With dielectric-dependent r2SCAN hybrid on r2SCAN geometries, we obtain for Se_P at the P core of the 90° Shockley partial dislocation in indium phosphide (F4̄3m, No. 216) (Burgers vector 1/6⟨112⟩, line along ⟨110⟩, glide plane (111), core structure: glide set, with the double-period reconstruction, one defect per 16.7 Å of line) (remark: the same calculation in r2SCAN missed its lab check in Si; only the best place tried, as it's hardly bound or is repelled; includes the potential of a charged line, which depends on the cell) an Eb to the dislocation (q = +1, Eb > 0 attractive) of -0.15 eV. Calculations on an O atom (neighbours Ga at 1.86 Å (which has 4 O), Ga at 1.86 Å (4 O), Ga at 1.97 Å (4 O); 2.4 Å from the defect) at an O vacancy (charge 0; the missing O was bonded to 3 Ga; nearest metals Ga at 1.4 Å, Ga at 1.6 Å, Ga at 2.0 Å, Ga at 2.8 Å and Zn at 3.1 Å) in non-crystalline Ga-Zn oxide of metal composition Ga:Zn = 5:1 with DFT-r2SCAN (remark: not checked against measurements; a learned potential made the glass; with the core hole its sign may differ) yield an initial-state chemical shift of the O 1s binding energy from its mean in the defect-free film of 0.34 eV and an initial-state O 1s core-level binding energy shift relative to the same atom in the defect-free structure of 0.43 eV. With r2SCAN on HSE06 geometries, we obtain for As_N–Mn_Ga in gallium nitride (charge +1, spin 3/2, about Cs symmetry, nucleus: Ga with 4 N at 1.91 to 1.97 Å, 2.84 Å from the atom with the most spin, mean of 2 alike) (remark: the isotropic part lacks core polarization; in a test radical the isotropic part was over 25% off the all-electron value) a gallium-69 contact hyperfine constant of 14.6 MHz and an axial hyperfine coupling constant b of ⁶⁹Ga (with A∥ = a + 2b) of 1.03 MHz. Calculations on the band of the Hf-N stretch of NH bonded to Hf and N (mixed with the motion of the slab's own bonds; one mode per cell) at the reacting site after the step O-HfCl3* + Me2NNH2 → O-HfCl2(NHNMe2)* + HCl (earlier: HfCl4 binds at O-H and loses Cl as HCl) on α-cristobalite SiO2(101) with 4.9 single silanols per nm² (1.6 nm² cell) with r2SCAN+rVV10 (remark: not checked against measurements; the product may have lower forms; less sure, as it couples to atoms that were held) yield a per-cell infrared absorption intensity for light polarized normal to the surface of 10 km/mol. Calculations on gaseous CF2Cl (name: chlorodifluoromethyl radical) with G0W0@ωB97X-D3(BJ)//ωB97X-D3(BJ) (remark: not checked against measurements) yield a binding energy of occupied level 1, counted from the highest, with levels of like energy grouped of 10.2 eV, a binding energy of occupied level 2, counted from the highest, with levels of like energy grouped of 13.1 eV, a binding energy of occupied level 3, counted from the highest, with levels of like energy grouped of 13.6 eV, a binding energy of occupied level 4, counted from the highest, with levels of like energy grouped of 15.7 eV, a binding energy of occupied level 5, counted from the highest, with levels of like energy grouped of 16.1 eV and a binding energy of occupied level 6, counted from the highest, with levels of like energy grouped of 16.3 eV. With LAK on r2SCAN geometries, we obtain for an O atom (bonded to 3 In; 2.86 Å from the defect) at interstitial H (charge -1; as H on metal; nearest metals Zn at 1.9 Å, Ga at 2.0 Å, In at 2.1 Å, In at 3.1 Å and In at 3.1 Å) in amorphous In-Ga-Zn oxide (In:Ga:Zn = 10:1:1) (remark: such values missed their lab check; a learned potential made the glass; usually not the lowest form at this charge) a NQCC C_Q for ¹⁷O of 5.00 MHz. Calculations on an O atom (bonded to 3 In; 2.99 Å from the defect) at interstitial H (charge -1; as a hydroxyl; nearest metals In at 2.4 Å, Zn at 2.5 Å, Zn at 2.5 Å, In at 2.6 Å and Zn at 3.4 Å) in non-crystalline In-Zn oxide of metal composition In:Zn = 1:2 with HSE06 on r2SCAN geometries (remark: such values missed their lab check; a learned potential made the glass; it may ionize in a larger cell; metals trap two of the electrons, and in HSE06 such forms are almost never as stable as charge +1) yield a NQCC C_Q for ¹⁷O of 5.51 MHz. With BEEF-vdW on rev-vdW-DF2 geometries, we obtain for an ordered monolayer of the phosphonic acid C10H6F17O3P (R-PO(OH)2 → RPO3H* + H*, R = 1H,1H,2H,2H-perfluorodecyl, H* on a surface anion) on bare MgO(100) (3.25 molecules per nm², 2 per cell) (remark: this kind of calculation missed its lab check; such changes were mostly too negative) a ΔWF upon coating (vacuum-level offset, band bending not included) of 2.73 eV. With rev-vdW-DF2, we obtain for CH₂OH_ad on the molybdenum (321) facet already bearing Cp ligands at a surface density of 2.4 nm⁻² (1.67 nm² surface supercell) (remark: the layer has a lower arrangement that the search missed) a net QTAIM charge on the adsorbate of -0.52 e, a ΔΦ_ads of 0.01 eV and a highest harmonic vibrational frequency of the adsorbate of 2971 cm^-1. Calculations on an In atom (bonded to 5 O; 3.82 Å from the defect) at an O vacancy holding one H (charge +1; as H on metal; the missing O was bonded to 2 In and 1 Ga; nearest metals Ga at 1.7 Å, In at 2.1 Å, In at 2.3 Å, Ga at 3.4 Å and Ga at 3.5 Å) in non-crystalline In-Ga oxide of metal composition In:Ga = 1:2 with DFT-r2SCAN (remark: not checked against measurements; a learned potential made the glass; without the cell's charged background, about 0.2 eV higher per unit of positive charge; with the core hole its sign may differ) yield an initial-state chemical shift of the In 1s binding energy from its mean in the defect-free film of 0.42 eV and an initial-state In 1s core-level binding energy shift relative to the same atom in the defect-free structure of 0.03 eV. With HSE06 on r2SCAN+rVV10 geometries, we obtain for polar orthorhombic (Pca21) Hf0.5Zr0.5O2 with Sc on 6.25% of the cation sites and Cl on 3.12% of the anion sites (stress-free, one quasi-random Hf15Zr15Sc2O62Cl2 cell) (remark: not checked against measurements) a computed E_gap (counting any defect levels) of 5.50 eV. Calculations on a Ta_Si center in zinc-blende SiGe (an ordered alloy, charge 0, spin 1/2, about D2d symmetry, nucleus: Ge with 3 Si at 2.39 to 2.40 Å and 1 Ta at 2.53 Å, 2.53 Å from the atom with the most spin, mean of 4 alike) with PBEsol on HSE06 geometries (remark: the isotropic part lacks core polarization) yield a ⁷³Ge Fermi contact hyperfine interaction of 10.7 MHz and an anisotropic ⁷³Ge hyperfine coupling constant b (A∥ = a + 2b) of 0.36 MHz. Calculations on gaseous MnCp(CO)2(CNMe)⁻ (anion of: dicarbonyl(cyclopentadienyl)(methyl isocyanide)manganese) with ωB97M-V//ωB97X-D3(BJ) (remark: the ion is at best metastable) yield a GS spin multiplicity of 2. Calculations on interstitial H diffusion in molybdenum disilicide (I4/mmm, No. 139) (in the (001) plane, along the overall fastest direction, excluding tunneling) with r2SCAN+rVV10 + harmonic transition-state theory on rescaled r2SCAN geometries and vibrations (remark: not checked against measurements) yield a log10 diffusivity (m²/s, T = 100 °C) of -11.4, a log10 diffusivity (m²/s, T = 400 °C) of -9.0, a log10 diffusivity (m²/s, T = 800 °C) of -7.9, a diffusion Ea (local Arrhenius slope, 400 °C) of 0.39 eV and a log10 D0 (D0 in m²/s, T = 400 °C) of -6.0. Calculations on an In atom (with a share of the trapped electrons; neighbours O at 2.17, 2.23, 2.23 and 2.28 Å; nearest metal In at 3.07 Å; 5.59 Å from the defect) at interstitial H (charge -1; as a hydroxyl; nearest metals In at 2.6 Å, In at 2.6 Å, Ga at 2.8 Å, Ga at 2.9 Å and In at 2.9 Å) in non-crystalline In-Ga oxide of metal composition In:Ga = 2:1 with HSE06 on r2SCAN geometries (remark: such values missed their lab check, which had only other elements; a learned potential made the glass; it may ionize in a larger cell; metals trap two of the electrons, and in HSE06 such forms are almost never as stable as charge +1; includes a lasting rearrangement of the glass) yield a nuclear quadrupole interaction constant C_Q(¹¹⁵In) of 65 MHz and an asymmetry parameter η of the electric field gradient tensor of 0.28. With DFT-HSE06, we obtain for Hf_Al–Vac_O in α-alumina (charge -1, spin 1, about C1 symmetry, nucleus: Al with 5 O at 1.88 to 2.02 Å, 3.02 Å from the atom with the most spin) (remark: the ground state is unsure) an e²qQ/h of ²⁷Al of -5.57 MHz, a ηQ of 0.54, a ∫(ρ↑ − ρ↓) dV over the atom's Voronoi cell of 0.095 electrons, an integrated s spin density inside the atomic PAW sphere of 0.014 electrons, an integrated p spin density inside the atomic PAW sphere of 0.013 electrons and a d-projected spin magnetization within the atom's PAW sphere of 0.006 electrons. With rev-vdW-DF2//r2SCAN+rVV10, we obtain for the reaction O-H* + AlMe3 → O-AlMe2* + CH4 (first ligand exchange) on hydroxylated hexagonal La₂O₃(0001) surface with 10.0 OH/nm² (surface cell area 1.20 nm²) (remark: not checked against measurements) an adsorption energy before reaction (negative if bound) of -2.01 eV. Calculations on Y-substituted wurtzite ZnO (cation-site fraction 4.17%) with compensating cation vacancies (cation-site fraction 2.08%) (cell and ions relaxed to zero stress, one Zn₄₅Y₂O₄₈ SQS cell, single ferroelectric domain) with DFT-r2SCAN (remark: not checked against measurements) yield an e33 piezoelectric coefficient of 1.35 C m⁻², an e31 piezoelectric coefficient of -0.51 C m⁻², an e15 piezoelectric coefficient of -0.44 C m⁻² and an effective piezoelectric stress coefficient e31,f of a clamped film of -1.18 C m⁻². With r2SCAN+rVV10//rev-vdW-DF2, we obtain for the reaction HCOOH* → HCO* + OH* on Rh(111) precovered with 1.3 hfac per nm² (1.57 nm² cell, hfac: hexafluoroacetylacetonate) (remark: the same calculation in rev-vdW-DF2 missed its lab check on clean surfaces' barriers; the barrier may be too high, as the path starts above the reactants' lowest state; the slab's lower magnetic state isn't used; the clean surface's value is doubtful; the clean surface's cell may differ in width) a ΔΔE_TS (covered − clean, each vs. gas phase) of -0.10 eV. Calculations on an N atom (bonded to 1 Ge at 1.79 Å and 3 Ga at 1.97 to 2.01 Å; bonded to the added Ge; 1.6 Å into the GaN from the interface at the Ga face (0001) of GaN) at a Ga dangling bond (backed by three N) with Ge in place of the Ga (charge +2; 1.2 Å into the GaN from the interface at the Ga face (0001) of GaN) in a stack of SiO₂/GaN stack with interfaces on the polar GaN faces with r2SCAN ΔSCF on HSE06 geometries (remark: atoms' shifts narrowly missed their lab check; one small model of the interface) yield a N 1s CLS vs. the same atom with the defect absent of 2.06 eV. With LAK on r2SCAN geometries, we obtain for an O atom (bonded to 1 Ga and 2 Zn; 3.54 Å from the defect) at interstitial H (charge -1; as a hydroxyl; nearest metals Ga at 2.4 Å, Ga at 2.6 Å, Zn at 2.6 Å, Zn at 2.8 Å and Zn at 3.0 Å) in amorphous Ga-Zn oxide (Ga:Zn = 1:2) (remark: such values missed their lab check; a learned potential made the glass; metals trap two of the electrons, and in HSE06 such forms are almost never as stable as charge +1) a NQCC C_Q for ¹⁷O of 4.07 MHz. Calculations on the etch step *Al + *OH + HI(g) → *Al-I + H2O(g) (HI turning OH into H2O) on AlN(10-10), with one OH on each top Al and one H on each top N (0.93 nm² cell) with HSE06-D3(BJ)//r2SCAN+rVV10 (remark: the surface is metastable, as it has a lower form) yield a computed thin-slab bandgap (before the etch step, surface states included) of 5.85 eV, a highest occupied level of the slab relative to the vacuum level before reaction of -7.55 eV, a pre-reaction lowest unoccupied energy level of the slab with respect to vacuum of -1.69 eV, a computed thin-slab E_gap incl. surface states after reaction and desorption of any volatile product of 5.32 eV, a highest occupied energy level of the slab relative to vacuum after the reaction step and removal of any gaseous product of -7.36 eV and a lowest unoccupied energy level of the slab relative to vacuum after the reaction step and removal of any gaseous product of -2.03 eV. Calculations on the gas-phase ligand exchange BBr3 + SiH(CH3)3 → BHBr2 + SiBr(CH3)3 with PBE0-D3(BJ)//ωB97X-D3(BJ) (remark: not checked against measurements) yield an enthalpy of activation at 298 K (singlet pathway, from separated reactants) of 29.6 kJ mol⁻¹. With LC-ωPBE-D3(BJ)/SMD//B3LYP-D4 with no outer waters, we obtain for the aqueous conversion of [Te(C2H3O2)(OH)3(H2O)] (distorted square pyramidal, singlet, ligand bound by 1 carboxyl O) to [Te(C2H3O2)(OH)3] (seesaw, singlet, ligand bound by 1 carboxyl O) (balanced by liquid water; ligand, in any protonation state: acetate) (remark: not checked against measurements) a standard Gibbs free energy change at 25 °C of -8.9 kJ mol⁻¹. With HSE06 on r2SCAN geometries, we obtain for an O atom (neighbours Zn at 2.02 Å (which has 3 O), Zn at 2.05 Å (4 O), Zn at 2.08 Å (4 O), Zn at 2.11 Å (4 O), Zn at 2.17 Å (4 O); 2.75 Å from the defect) at an O vacancy (charge 0; the missing O was bonded to 4 Zn; nearest metals Zn at 1.7 Å, Zn at 1.8 Å, Zn at 1.9 Å, Zn at 2.1 Å and Zn at 3.2 Å) in non-crystalline In-Zn oxide of metal composition In:Zn = 1:5 (remark: such values missed their lab check; a learned potential made the glass; it may ionize in a larger cell) a NQCC C_Q for ¹⁷O of 2.21 MHz and an asymmetry parameter η of the electric field gradient tensor of 0.36. Calculations on substitutional V on the Ta site in amorphous TaB₂ (averaged over sites) with DFT-r2SCAN (remark: a learned potential made the glass) yield a q_Bader(V) of 1.20 e, an atomic volume of V from Bader analysis of 9.4 Å³, a m_V of 0.2 Bohr magnetons and a shortest interatomic distance from V of 2.13 Å. With HISS, we obtain for an O vacancy near the interface of HfO₂/SiO₂ on Si(110) (SiO₂ side of interface 1 between the upper Si(110) surface and amorphous SiO₂, depth 1.9 Å, site coordinated to 2 Si) (remark: one site in one model; a nearby site is lower; a lower state of another sort isn't counted; the defect moves or rebonds away from this site; not converged with the cell's size; the same calculation in HSE06 missed its lab check) an effective correlation energy U (negative for negative-U behavior), charge state +1 of -1.29 eV. With B3LYP-D4/C-PCM, we obtain for the rupture of the Si–N bond of Si(OSiH₃)(NH₂)₂-NHSiH₃ (a model cluster for silicon oxynitride) by a water molecule with the aid of H₃PO₄ in aqueous solution (1 M etchant, 3 more waters treated explicitly, associative channel) (remark: this method missed its lab check; probably overstates the barrier, as another protonated group would leave first; another of the molecules may react from a side branch more easily; ωB97M-V's Si-N barriers are far below those from measured etch rates) a free-energy increase ΔG at 25 °C between the two states identified by ωB97M-V as setting the barrier of 55.4 kJ mol⁻¹. With r2SCAN with semicore states, we obtain for an In atom (bonded to 5 O at 2.10 to 2.26 Å) in amorphous indium gallium zinc oxide with an atomic ratio of In:Ga:Zn = 4:1:1 (undefected host, quenched structure no. 5) (remark: such values missed their lab check, which had only other elements; a learned potential made the glass) a nuclear quadrupole interaction constant C_Q(¹¹⁵In) of 291 MHz. Calculations on an H on metal at an O vacancy holding one H (charge +1) in amorphous indium gallium zinc oxide with an atomic ratio of In:Ga:Zn = 2:3:1 with LAK on r2SCAN geometries (remark: such values missed their lab check, which had only other elements; a learned potential made the glass; some sites include a lasting rearrangement of the glass) yield a site-averaged ²H NMR quadrupolar coupling magnitude C_Q (24 sites) of 0.068 MHz, an unsigned quadrupolar coupling C_Q of the ²H nucleus, lowest value among 24 sites of 0.027 MHz, a largest absolute ²H quadrupole coupling constant C_Q among 24 sites of 0.103 MHz, a site-to-site variation in the absolute ²H quadrupole coupling constant C_Q (1σ, 24 sites) of 0.019 MHz, a ²H NQCC magnitude abs(C_Q), averaged over the 3 sites where it is bonded to 2 Ga of 0.077 MHz and a mean magnitude of the nuclear quadrupole coupling constant C_Q of ²H over the 15 sites bonded to 1 In and 1 Ga of 0.074 MHz. With DFT-HSE06, we obtain for a Rh_Ga center in β-gallium oxide (C2/m, No. 12) (+1 charge state, spin-1/2, at the Ga site with 6 O neighbors at an average distance of 2.00 Å, near-Cs symmetry) a spin population summed over all Ga atoms of 0.00 electrons, a spin population summed over all O atoms of 0.29 electrons and a spin population summed over all Rh atoms of 0.70 electrons. Calculations on Sn_Zn–Hᵢ in zinc oxide (net spin moment: 0 μB for charge +3, 1 μB for charge +2, metastable defect configuration for charge +3) with DD-r2SCAN (remark: one charge is never the lowest (negative U); the pair isn't bound at some charges; from an extrapolated curve; such values missed their lab check) yield a Franck–Condon energy EFC in final charge state +2, from the ground-state geometry of initial charge state +3 of 0.95 eV.